- amorphous SiO2 capped with amorphous ZrO2, Zr atom (bonded to 6 O at 1.95 to 2.46 Å and 1 H at 1.98 Å; bonded to the added H; 1.4 Å into the amorphous ZrO2 from the interface) at interstitial H (charge -1; 3.1 Å into the amorphous ZrO2 from the interface) in a stack: PBEsol ΔSCF on HSE06 geometries (remark: atoms' shifts narrowly missed their lab check; one small model of the interface) ΔBE(Zr 3d) vs. the interior mean of defect-free amorphous ZrO2 -0.29 eV, Zr 3d initial-state shift with respect to the average binding energy in the interior of the amorphous ZrO2 without the defect -0.31 eV, screening contribution to the Zr 3d binding-energy shift with respect to the average inside the a-ZrO2 without the defect 0.02 eV
- 2H-stacked MoTe2 (P63/mmc) in which bromine substitutes for 2.08% of the tellurium atoms (impurity density 5.4×10²⁰ cm⁻³), bulk van der Waals crystal, ordered neutral dopants, lattice fixed at undoped-host r2SCAN+rVV10 values, m (Cs) site, without spin-orbit coupling: LAK on r2SCAN+rVV10 geometries (remark: not checked against measurements; another form is close in energy, and other methods may prefer it) impurity scattering potential for electrons (rms matrix element times cell volume) at q = 0.59 Å⁻¹ and 0.02 eV from the conduction band edge 39 eV Å³